Calculated properties

HSE06 predicts that interstitial O near the interface of amorphous HfO2 on amorphous Al2O3 (5.8 Å into the amorphous HfO2 from interface 1, bonded to 3 Hf + 1 O at charge +2, bonded to 4 Hf at charge -2) (remark: one site in one model; includes a wider rearrangement of the stack; the defect moves or rebonds away from this site; not converged with the cell's size; its depth differs with its charge; this method missed its lab check) has a thermodynamic charge-state transition energy (0/-2) measured from the valence band top of amorphous HfO2 of 1.36 eV, an E_CBM(a-HfO2) − ε(0/-2) of 4.20 eV, a thermodynamic charge-state transition energy (0/-2) measured from the valence band top of amorphous Al2O3 of 1.53 eV and an E_CBM(a-Al2O3) − ε(0/-2) of 3.90 eV.
PBEsol predicts that a single Ru adatom on monolayer h-BN under 3% of biaxial tension (remark: the same calculation in r2SCAN+rVV10 missed its lab check on metal adatoms) has an energy change on adsorbing an isolated atom on the surface (negative if bound) of -1.932 eV.
PBE0-D3(BJ)//ωB97X-D3(BJ) gives AlH(C2H5)2 + H2 → AlH2(C2H5) + C2H6 (gas-phase protonolysis) an enthalpy of reaction at 298 K of -22.3 kJ/mol.
transition-state theory on rev-vdW-DF2//r2SCAN+rVV10 gives the reaction AlCl3(g) → AlCl2* + Cl* (dissociative adsorption; AlCl2 goes to the N atom and Cl to the Al atom) at two bonded surface atoms (bare Al and bare N) on clean (11-20) AlN (cell area 1.07 nm²) (remark: r2SCAN+rVV10 missed its lab check on barriers) a log10 of the barrier-crossing rate in s⁻¹ per vacant site from the gas phase at 1350 °C and 1 Torr of 3.2, a log10 of the barrier-crossing rate in s⁻¹ per vacant site from the gas phase at 1600 °C and 1 Torr of 3.0, a log10 k for the surface reaction of the adsorbed reactant (k in s⁻¹, 1100 °C) of 3.1, a log10 k for the surface reaction of the adsorbed reactant (k in s⁻¹, 1350 °C) of 4.6 and a log10 k for the surface reaction of the adsorbed reactant (k in s⁻¹, 1600 °C) of 5.7.
HSE06 gives the complex formed by a titanium dopant on a gallium site and a gallium vacancy (Ti_{Ga}–V_{Ga}) in β-gallium oxide (charge +1, spin 1/2, on the Ga site with 4 O at a mean 1.84 Å and the Ga site with 4 O at a mean 1.84 Å, about C2 symmetry, nucleus: Ti with 6 O at 1.86 to 2.05 Å, part of the defect, 3.67 Å from the atom with the most spin) (remark: transition-metal guests' couplings missed their lab check; the ground state is unsure; may be spin-contaminated) an isotropic hyperfine parameter a for ⁴⁷Ti of -3.92 MHz and an axial component of the ⁴⁷Ti hyperfine tensor, (A∥ − a_iso)/2 of 0.34 MHz.
all-electron r2SCAN ΔSCF on r2SCAN+rVV10 geometries predicts that a C atom (bonded to 2 H, C and S) of gaseous ethanethiol (EtSH) (gas phase, single molecule) has a C 1s XPS peak shift in binding energy, referenced to C with 4 bonded H neighbours in CH4 vapour of 0.69 eV.
r²SCAN gives a Ga atom (bonded to 4 O at 1.81 to 1.88 Å) in amorphous In-Ga oxide (In:Ga = 1:5) (defect-free, quenched sample 7) (remark: such values missed their lab check; a learned potential made the glass; the sign means little, as η is near 1) a C_Q(⁷¹Ga) of -16.9 MHz and an asymmetry parameter η of the electric field gradient tensor of 0.98.
HSE06 ΔSCF on r2SCAN+rVV10 geometries gives a Mo atom (in F5Mo; bonded to 5 F, and to O of the surface) of reacted MoF6 (split into F5MoO (with O from the slab, on In) and F (on In)) on fluorinated bixbyite In2O3(111) surface (3.4 bridging F/nm²) (adsorbate coverage of 0.56 per nm²) (remark: not checked against measurements; other products may be lower; less sure, as electrons probably drifted into a level that the hole pulls down; less sure for a transition metal in a compound) a Mo 3d5/2 XPS peak shift in binding energy, referenced to Mo with 6 bonded F neighbours in MoF6 vapour of -4.19 eV.
HSE06 predicts that the complex formed by a boron dopant on a carbon site and a vanadium dopant on a silicon site in 4H-silicon carbide (most favourable atomic arrangement for each defect charge) (remark: the pair may not be bound; not checked against measurements) has a relaxation volume ΔV_rel of the -2 charge state, Fermi energy at the valence band edge of 10.9 Å³, a V_rel (q = -2, EF = CBM) of 10.2 Å³, a strain derivative of the defect formation energy, dE_f/dε, for biaxial tension in the (001) plane, q = -2, EF at the VBM of -310 meV/% and a strain coefficient of the formation energy for uniaxial stress along [100], tension positive, charge state q = -2, EF = VBM of -123 meV/%.
optB88-vdW//rev-vdW-DF2 gives the reaction Ir(hfac)(CO)2(g) + 3 O3(g) + 9/2 H2(g) → Ir(s) + CF3CHO(g) + CO2(g) + 3 CO(g) + 3 O2(g) + CH4(g) + H2O(g) + 3 HF(g) (hfac: hexafluoroacetylacetonate) (remark: this method missed its lab check, putting depositions too far uphill) a ΔE_elec of reaction of -10.41 eV, a Gibbs reaction energy at 200 °C, all gases at 1 bar each of -13.78 eV, a Gibbs reaction energy at 300 °C, all gases at 1 bar each of -14.57 eV and a Gibbs reaction energy at 400 °C, all gases at 1 bar each of -15.34 eV.
DD-RSH-CAM gives a scandium dopant on a magnesium site (Sc_{Mg}) in magnesium aluminate spinel (space group Fd-3m) (remark: this method missed its lab check on levels) a PL band width W(300 K) for hole capture by the 0 state of 0.85 eV.
PBEsol predicts that the band of the Si-O stretch of OH bonded to Hf and Si (one mode per cell) at the reacting site after the step O-H* + HfI4 → O-HfI3* + HI on α-cristobalite SiO2(101) surface with 4.9 single silanol groups per nm² (1.6 nm² surface cell) (remark: the product may have lower forms) has an average bond length for the stretching mode of 1.689 Å.
transition-state theory with Eckart tunneling on ωB97M-V//ωB97X-D3(BJ) gives the gas-phase abstraction Nb((CH3)3CN)(N(CH3)2)3 + CH3 → Nb(CH3C(CH2)(CH3)N)(N(CH3)2)3 + CH4 (remark: not checked against measurements) a base-10 logarithm of the limiting high-pressure rate constant k∞ in cm³ molecule⁻¹ s⁻¹ at 100 °C of -19.4, a base-10 logarithm of the limiting high-pressure rate constant k∞ in cm³ molecule⁻¹ s⁻¹ at 200 °C of -18.2, a base-10 logarithm of the limiting high-pressure rate constant k∞ in cm³ molecule⁻¹ s⁻¹ at 300 °C of -17.3 and a base-10 logarithm of the limiting high-pressure rate constant k∞ in cm³ molecule⁻¹ s⁻¹ at 400 °C of -16.6.
r2SCAN with half a core hole predicts that an O atom (neighbours Ga at 1.91 Å (which has 4 O), Zn at 1.96 Å (4 O), In at 2.24 Å (6 O), In at 2.33 Å (6 O); 2.3 Å from the defect) at an O vacancy (charge +2; the missing O was bonded to 1 In and 2 Ga; nearest metals In at 2.0 Å, Ga at 2.6 Å, Ga at 2.7 Å, Zn at 3.1 Å and Zn at 3.3 Å) in amorphous In-Ga-Zn oxide (In:Ga:Zn = 2:1:1) (1 eV broadening, energy scale calibrated to ZnO's measured peak) (remark: such values missed their lab check; a learned potential made the glass) has an oxygen K-edge XAS onset (0.25 Mb cross-section threshold) of 531.23 eV, an absorption-weighted mean photon energy ⟨E⟩ at the O K edge from 528 to 548 eV of 538.83 eV, an E_peak (O K-edge XAS, peak 1 of 5) of 533.8 eV, an absorption peak position E_peak at the O K edge (peak 2 of 5) of 535.9 eV, an energy position of peak 3 of 5 in the O K-edge absorption spectrum of 538.6 eV and an O K-edge NEXAFS peak position (4th of 5) of 541.3 eV.
r2SCAN+rVV10 gives a free-standing (011) slab of monoclinic (P21/c) Hf0.5Zr0.5O2 with 8 cation layers (alternating Hf/Zr layers, 1 substitution(s) of 2 Cl for one O per 38 Å² cell on each side) (remark: not checked against measurements) a mean bond length of Cl bound to 1 cation (at the face with the higher vacuum level) of 2.36 Å, a mean Bader charge of Cl bound to 1 cation (at the face with the higher vacuum level) of -0.63 e, a ⟨M–Cl⟩ bond length of 2-coordinated Cl at the higher-vacuum-level termination of 2.69 Å, an average partial charge (Bader) of Cl with cation coordination number 2 at the higher-vacuum-level termination of -0.66 e, a ⟨M–O⟩ bond length of 3-coordinated O at the higher-vacuum-level termination of 2.10 Å and an average partial charge (Bader) of O with cation coordination number 3 at the higher-vacuum-level termination of -1.30 e.
r²SCAN gives an O atom (bonded to 2 Ga and 2 Zn; 3.10 Å from the defect) at an O vacancy (charge 0; the missing O was bonded to 1 In and 2 Ga; nearest metals Ga at 1.6 Å, In at 1.9 Å, Ga at 2.4 Å, Zn at 2.8 Å and In at 3.6 Å) in amorphous indium gallium zinc oxide with an atomic ratio of In:Ga:Zn = 1:2:1 (remark: such values missed their lab check; a learned potential made the glass) a ¹⁷O quadrupole coupling C_Q (eQV_zz/h) of -1.52 MHz and an asymmetry parameter η of the electric field gradient tensor of 0.45.